Calculated properties

With transition-state theory on r2SCAN+rVV10, we obtain for a single Na atom adsorbed on Cu(100) (remark: this method missed its lab check on barriers; only a scale, as the barrier is under 3 kT) an adatom hop rate per path along the easy diffusion direction at 25 °C of 9.7e+10 s⁻¹, an adatom hop rate per path along the easy diffusion direction at 100 °C of 1.8e+11 s⁻¹, an adatom hop rate per path along the easy diffusion direction at 250 °C of 3.5e+11 s⁻¹ and an adatom hop rate per path along the easy diffusion direction at 400 °C of 5e+11 s⁻¹.

Calculations on a Mo self-adatom on Mo(110) with 25 at.% Ru in the outermost layer with transition-state theory on r2SCAN+rVV10 (remark: not checked against measurements; the added element's arrangement is assumed) yield an adatom hop rate per path along the easy diffusion direction at 25 °C of 0.00078 s⁻¹, an adatom hop rate per path along the easy diffusion direction at 100 °C of 1.0 s⁻¹, an adatom hop rate per path along the easy diffusion direction at 250 °C of 3700 s⁻¹ and an adatom hop rate per path along the easy diffusion direction at 400 °C of 340000 s⁻¹.

With transition-state theory on r2SCAN+rVV10, we obtain for a single Co adatom on Rh(1 ML, pseudomorphic)/Ru(0001) (remark: not checked against measurements; the added element's arrangement is assumed) an adatom hop rate per path along the easy diffusion direction at 25 °C of 1.6e+10 s⁻¹ and an adatom hop rate per path along the easy diffusion direction at 100 °C of 4.2e+10 s⁻¹.

With transition-state theory on RPBE with r2SCAN+rVV10's prefactor, we obtain for a single Pd adatom on Ta(110) (remark: the same calculation in r2SCAN+rVV10 missed its lab check on barriers) an adatom hop rate per path along the easy diffusion direction at 25 °C of 12000 s⁻¹, an adatom hop rate per path along the easy diffusion direction at 100 °C of 490000 s⁻¹, an adatom hop rate per path along the easy diffusion direction at 250 °C of 3.5e+07 s⁻¹ and an adatom hop rate per path along the easy diffusion direction at 400 °C of 3.8e+08 s⁻¹.

With transition-state theory on RPBE, we obtain for a single Cu adatom on C-covered Co(0001) (θ_C = 0.25 ML) (remark: not checked against measurements; the added element's arrangement is assumed; only a scale, as the barrier is under 3 kT) an adatom hop rate per path along the easy diffusion direction at 400 °C of 1.5e+11 s⁻¹.

With transition-state theory on RPBE with r2SCAN+rVV10's prefactor, we obtain for one adsorbed P atom on the bare (100) surface of TiN (remark: the same calculation in r2SCAN+rVV10 missed its lab check on barriers; the program warned about an electronic state) an adatom hop rate per path along the easy diffusion direction at 25 °C of 3.9e-08 s⁻¹, an adatom hop rate per path along the easy diffusion direction at 100 °C of 0.00043 s⁻¹, an adatom hop rate per path along the easy diffusion direction at 250 °C of 17 s⁻¹ and an adatom hop rate per path along the easy diffusion direction at 400 °C of 6300 s⁻¹.

With transition-state theory on RPBE with r2SCAN+rVV10's prefactor, we obtain for a single Nb adatom on a pseudomorphic Nb bilayer on the W(110) surface (remark: not checked against measurements; functionals disagree on its spin; the added element's arrangement is assumed) an adatom hop rate per path along the easy diffusion direction at 25 °C of 2.2e+09 s⁻¹, an adatom hop rate per path along the easy diffusion direction at 100 °C of 8.3e+09 s⁻¹ and an adatom hop rate per path along the easy diffusion direction at 250 °C of 3.8e+10 s⁻¹.

Calculations on a single Al atom adsorbed on graphene with transition-state theory on PBEsol with r2SCAN+rVV10's prefactor (remark: the same calculation in r2SCAN+rVV10 missed its lab check on barriers; only a scale, as the barrier is under 3 kT) yield an adatom hop rate per path along the easy diffusion direction at 400 °C of 2.1e+11 s⁻¹.

With transition-state theory on r2SCAN+rVV10, we obtain for a single Mo adatom on a coherently strained Cu bilayer on a substrate of Ir(111) (remark: not checked against measurements; the adatom is metastable, as it's lower once it enters or rearranges the surface; functionals disagree on its spin; the added element's arrangement is assumed; only a scale, as the barrier is under 3 kT) an adatom hop rate per path along the easy diffusion direction at 25 °C of 6.4e+11 s⁻¹, an adatom hop rate per path along the easy diffusion direction at 100 °C of 9.1e+11 s⁻¹, an adatom hop rate per path along the easy diffusion direction at 250 °C of 1.4e+12 s⁻¹ and an adatom hop rate per path along the easy diffusion direction at 400 °C of 1.7e+12 s⁻¹.